DFT results

RPBE//r²SCAN+rVV10 run on a-SiO2 (1.4 free OH nm⁻²), etch step (*O)3Si(OH) + HF(g) → (*O)3SiF + H2O(g) (HF replacing OH), Si site, reactant r(Si-O) = 1.62, 1.64, 1.64, 1.66 Å, rupture of the 1.62 Å bond, A_cell = 1.45 nm² (remark: r2SCAN+rVV10 missed its lab check on barriers; one patch of a glass that a learned potential made; one site of one small amorphous model; other bonds change too; the surface is metastable, as it has a lower form) finished: activation barrier (from the adsorbed state) = 1.17 eV, transition-state energy (relative to the separated reactants) = 1.12 eV, reverse barrier (from the adsorbed products) = 1.43 eV